First-principles data

Task: estimate the DFT-PBEsol result for Ba2OHI [C2/m].
Answer: calculated lowest direct bandgap 3.310 eV

Q: What does hybrid DFT (HSE06) give for the ordered In0.2Ga0.8Sb(100) surface [Imm2] (slab thickness = 8.8 Å)?
A: The calculated lowest direct bandgap is 1.191 eV.

Q: What does DFT-PBEsol give for the ordered AgTe0.5S1.5(010) surface [Cc] (slab thickness = 11.4 Å)?
A: The calculated lowest direct bandgap is 1.383 eV.

Task: estimate the hybrid DFT (HSE06) result for the sodium peroxide(010) surface [Immm] (slab thickness = 9.7 Å).
Answer: calculated lowest direct bandgap 3.021 eV

Q: What does GW (G₀W₀@PBE) give for the InYSe3(010) surface [P21/m] (slab thickness = 4.1 Å)?
A: The calculated lowest direct bandgap is 3.864 eV.

Q: What does N12-SX give for the (110) surface of CdZnS2 [Pmn21] (13.7 Å film)?
A: The calculated lowest direct bandgap is 2.880 eV.

Q: What does N12-SX give for CoTeBr [C2/m]?
A: The calculated lowest direct bandgap is 1.815 eV.

Q: What does hybrid DFT (HSE06) give for Zn2HgS3 [Fdd2]?
A: The calculated lowest direct bandgap is 2.142 eV.